DFT results

| Crystal | Symmetry | Case | Functional | Remark | Surface energy [J m⁻²] |
|---|---|---|---|---|---|
| ZnB4Se3(221) slab | P-43m | - | r2SCAN | may be polar | 0.27 |
| Fe2CoNi | P4/mmm | (110) surface | r2SCAN | - | 2.12 |
| MgBeMn2Al4Mo3O16(01-12) slab | P3m1 | - | r2SCAN | may be polar | 1.64 |
| CuCdBS3(011) slab | Cc | - | r2SCAN+rVV10 | perhaps lowered by a distortion | 0.61 |
| La2Si2As2P3H | P21 | (100) surface | r2SCAN | - | 0.69 |
| LaPt2Si2(103) slab | I4/mmm | - | r2SCAN | - | 1.05 |
| Si2B7P7(01-12) slab | R3m | - | r2SCAN | may be polar | 1.84 |
| Al2TeO6 | P42/mnm | (101) surface | r2SCAN | - | 1.52 |
| CuPt3BS5(121) slab | P2221 | - | r2SCAN | may be polar | 0.88 |
| SrCa3O4 | Pm-3m | (210) surface | r2SCAN | - | 1.10 |
| Sc5GeSe5(101) slab | C2/m | - | r2SCAN | - | 0.62 |
| ordered Sr0.75Ca0.25B2O4(010) slab | P-1 | - | r2SCAN | - | 0.37 |
| BaPdS2(130) slab | Cmcm | - | r2SCAN+rVV10 | - | 0.70 |
| Mo3C2(10-14) slab | R-3c | - | r2SCAN | - | 2.66 |
| Hf3TeSe5(2-1-13) slab | P31m | - | r2SCAN+rVV10 | - | 0.50 |
| LiLaMg2(321) slab | Fm-3m | - | r2SCAN | - | 0.79 |